DFT results

compound & symmetry & theory & static k value \\
\hline
MnCr2O4 & Fd-3m & PBEsol+U & 10 \\